DFT results

## lanthanum copper tin antimonide (LaCu2SnSb) [Cmme]
SG4 results
density of states within about 0.4 eV of the Fermi level: 0.227 states/eV per atom

## tungsten monoboride [C2/c], bromine at the boron position (BrB), 1 in 14
N12 results
remark: doubtful: it includes the strain energy of another functional's geometry
substitution energy: 8.44 eV

## intermetallic Pd6AgZn2(001) surface [Fmmm], 12.0 Å film
SOGGA results
density of states within about 0.2 eV of the Fermi level: 0.664 states/eV per atom

## dicobalt germanide [P4/nmm]
r²SCAN results
density of states within about 0.4 eV of the Fermi level: 0.785 states/eV per atom
spin polarisation near the Fermi level: -55.35 %
largest spin moment on one atom: 1.324 μB

## intermetallic VCr(010) surface [Cmmm], 10.4 Å film
r2SCAN+rVV10 results
density of states within about 0.2 eV of the Fermi level: 0.930 states/eV per atom

## CdHg3S3Se [Amm2]
MS2 results
formation energy: -0.24 eV per atom

## intermetallic Fe2PtPdNi2 [P4/mmm]
HSE12s results
remark: doubtful: the run may have ended in a false, metastable or unconverged electronic or spin state
density of states within about 0.2 eV of the Fermi level: 0.323 states/eV per atom
spin polarisation near the Fermi level: -34.97 %
largest spin moment on one atom: 3.474 μB

## barium scandium copper selenide (BaScCuSe3) [P2_1/m], (010) surface plane, 8.0 Å film
AM05 results
ionization energy: 4.61 eV

## intermetallic Sr4IrAu [P4/mmm]
PBEsol results
lowest optical phonon at the zone centre (negative if imaginary): 38.49 cm⁻¹

## PtPbAsO6 [P312], neutral Pb interstitial, 27-atom cell
r²SCAN results
density of states within about 0.4 eV of the Fermi level: 0.226 states/eV per atom

## MoRu4Al3 [I4/mmm], Cu substituting for Ru, 1 in 16
PET-MAD-S 1.6 (machine-learned potential) results
substitution energy: 0.83 eV

## Hf3TaRh2 [P4/mmm], (110) surface, 6.9 Å film
r²SCAN results
surface energy: 2.03 J/m²

## hafnium tin telluride (HfSnTe4) [P3m1], bismuth at the tellurium position (BiTe) (site 3 of 4), 1 in 16
r2SCAN+D3(BJ) results
density of states within about 0.4 eV of the Fermi level: 0.355 states/eV per atom

## silver metaborate(001) surface [C2/c], 11.4 Å film
TASK results
calculated smallest direct gap: 3.012 eV

## CaGa2As2O7 [R32]
r2SCAN+rVV10 results
calculated band gap: 4.35 eV

## Sn4SbP2 [R-3m]
LDA results
remark: doubtful: it includes the strain energy of another functional's geometry
formation energy: -0.02 eV per atom

## BaSr2In3 [P4/mmm], (110) surface, 8.6 Å film
HSE12s results
calculated band gap: 0.00 eV

## enargite-type copper selenophosphate, tellurium at the copper position (TeCu) (site 2 of 2), 1 in 12
PBEsol results
calculated gap between filled and empty levels: 0.000 eV

## CoPd2Ni [R3m]
PBEsol results
volume: 12.7 Å³ per atom

## vanadium aluminum germanide (V12Al3Ge) [Pmmm], neutral vacant vanadium site (Va_V) (site 3 of 5), 32-atom cell, from the pure elements
PET-OMAD-S (machine-learned potential) results
formation energy: 2.16 eV

## cadmium mercury zinc sulfide (Cd2HgZn3S6) [P3m1], copper at the zinc position (CuZn) (site 1 of 3), 1 in 12
r2SCAN+D3(BJ)-ATM results
remark: doubtful: the moment doesn't fit the electron count, so bands are partly filled on this k-mesh
net spin moment of the cell: 0.778 μB
largest spin moment on one atom: 0.321 μB

## intermetallic W11Mo5 [Pm], neutral vacant molybdenum site (VMo) (site 3 of 4), 32-atom cell, W-rich
PET-OMat-S (machine-learned potential) results
formation energy: 3.24 eV

## B2 TiRu [Pm-3m], copper at the ruthenium position (CuRu), 1 in 16
PBEsol results
density of states within about 0.4 eV of the Fermi level: 0.385 states/eV per atom

## iron rhodium antimonide (Fe3RhSb8) [P2/m], neutral vacant iron site (VFe) (site 1 of 2), 24-atom cell, from the pure elements
OFR2 results
remark: doubtful: it includes the strain energy of another functional's geometry
formation energy: 1.07 eV

## HfPo(11-20) surface [P6_3/mmc], 9.3 Å film
OFR2 results
work function: 3.63 eV

## intermetallic TaNbPd [P4/nmm]
PBEsol results
density of states within about 0.4 eV of the Fermi level: 0.762 states/eV per atom

## In2Si2O7 [C2/m], Ti substituting for Si, 1 in 6
r²SCAN results
lattice constant a: 6.615 Å
lattice constant b: 8.702 Å
lattice constant c: 4.800 Å
mean distance from the doped site to its 4 nearest neighbours: 1.804 Å
change in volume per atom: 2.271 %

## silver cadmium gallium telluride (AgCd2GaTe4) [I-42m], aluminum at the gallium position (AlGa), 1 in 4
SevenNet-l3i5 (machine-learned potential) results
substitution energy: -0.32 eV

## GaAl2N2As [P1], Cd substituting for Ga (site 1 of 2), 1 in 8
r²SCAN results
lattice constant a: 3.371 Å
lattice constant b: 5.595 Å
lattice constant c: 9.289 Å
mean distance from the doped site to its 4 nearest neighbours: 2.393 Å
change in volume per atom: 0.848 %

## calcium magnesium oxide (CaMg3O8) [R-3]
SevenNet-l3i5 (machine-learned potential) results
formation energy: -1.76 eV per atom

## InGaAl8As8Sb2 [Pm]
optPBE-vdW results
electron effective mass: 0.06 electron masses

## intermetallic LaYPt2 [Amm2]
PET-OMat-S (machine-learned potential) results
volume: 23.9 Å³ per atom